DFT results

LaYAl2O6 (I-42m, no. 121), -1.5% uniaxial strain parallel to [001] | HSE | calculated bandgap 5.32 eV
Ruddlesden-Popper dibarium stannate | RPBE | calculated bandgap 2.08 eV